DFT results

Q: What does DFT-r2SCAN give for Al4Ba2GaSi3 (P-4m2)?
A: The mean atomic volume is 22.1 A^3/atom.

Task: estimate the DFT-r2SCAN result for FeGa5Zr (P4/mmm).
Answer: mean atomic volume 16.1 A^3/atom

Q: What does DFT-r2SCAN give for Ba3Ni2Sn7 (Cmmm)?
A: The mean atomic volume is 27.6 A^3/atom.

Q: What does r2SCAN+rVV10 give for KBaNpS4 (I4mm)?
A: The mean atomic volume is 29.8 A^3/atom.

Task: estimate the DFT-r2SCAN result for AsPS2Sc4 (P2/m).
Answer: mean atomic volume 18.7 A^3/atom

Q: What does DFT-r2SCAN give for Eu2LuNbO6 (P21/c)?
A: The mean atomic volume is 13.6 A^3/atom.

Q: What does DFT-r2SCAN give for AgF6HgTl (P42nm)?
A: The mean atomic volume is 16.6 A^3/atom.

Task: estimate the DFT-r2SCAN result for Co2PdSc4Zn (R-3m).
Answer: mean atomic volume 17.0 A^3/atom

Q: What does r2SCAN+U give for Br6NpSnTl (P-31c)?
A: The mean atomic volume is 39.3 A^3/atom.

Q: What does r2SCAN+rVV10 give for As2CrRb2 (Ibam)?
A: The mean atomic volume is 32.1 A^3/atom.

Task: estimate the DFT-r2SCAN result for Y2CoSi (P21/m).
Answer: mean atomic volume 21.6 A^3/atom

Task: estimate the DFT-r2SCAN result for C2PbTi3 (P63/mmc).
Answer: mean atomic volume 13.7 A^3/atom